First-principles data

At the r²SCAN level, the (1 0 1) facet of CuAlSe2 (#84) (16.7 Å thin film) shows a surface energy σ of 0.39 J/m². According to HSE, the (1 0 0) facet of ZrNbGa (#129) (5.7 Å thin film) (remark: doubtful: it includes the strain energy of another functional's geometry) has a surface energy σ of 2.32 J/m².